DFT results

## methylated a-SiO₂ (SiOCH model) with 2.8 Si-CH₃ and 1.4 OH per nm², reaction O-H* + Ru(cymene)(chd) → O-Ru(chd)(cymene·H)* (Ru(cymene)(chd) = (1,3-cyclohexadiene)(p-cymene)ruthenium) at a full inhibitor layer of bis(dimethylamino)dimethylsilane (bound by SiMe2(NMe2)2 + H* → SiC4H12N* + C2H7N; 0.7 per nm²), 1.45 nm² supercell, gas pressure 10 Pa
transition-state theory on rev-vdW-DF2//r2SCAN+rVV10 results
remark: not checked against measurements; an unconfirmed saddle; one patch of a glass that a learned potential made; the slab may have a lower form; with estimated vibrations
log10 of the first-order rate constant for reaction of the adsorbed species, in s⁻¹, at 250 °C: -5.6